When Zr2MoSnTe8 [P2/m] is calculated with PBE, the electronic density of states near the Fermi level (within about 0.4 eV) is 0.537 states/eV per atom, the spin polarisation in the vicinity of the Fermi level is 18.32 % and the maximum spin magnetic moment on a single atom is 1.103 Bohr magnetons. When GeYSb3Te7 [P3m1] is calculated with r2SCAN, the conduction-band effective mass is 0.48 mₑ. We ran PBE on Zr2PtNiGe2 [P-4m2] and found that its atomic volume is 18.5 Å³ per atom. When PbSiBiSb [R3m] is calculated with LDA, the electronic density of states near the Fermi level (within about 0.2 eV) is 0.335 states/eV per atom, the avg. Fermi velocity vF is 9.775 10⁵ m/s, the G_VRH is 14.91 GPa, the Hill-averaged Young's modulus is 40.28 GPa, the stiffness matrix element C11 is 74.51 GPa and the stiffness matrix element C12 is 26.97 GPa. When YIn2GaP4 [Pmm2] is calculated with r2SCAN, the calculated bandgap energy is 0.00 eV. We ran PET-MAD-S 1.6 (machine-learned potential) on NaCl-type lanthanum monoxide and found that its G_VRH is 62.79 GPa, its Hill-averaged Young's modulus is 159.0 GPa, its stiffness matrix element C11 is 233.8 GPa, its stiffness matrix element C12 is 53.19 GPa, its stiffness matrix element C44 is 49.06 GPa and its polycrystalline Poisson's ratio ν (Hill average) is 0.266. We ran MACE-MPA-0 (machine-learned potential) on CoMnFeS4 [Imma] (remark: not the ground state) and found that its bulk elastic modulus is 86 GPa. We ran PBE+U on MgEu2Ga2 [P4/mbm] and found that its enthalpy of formation is -0.33 eV/atom.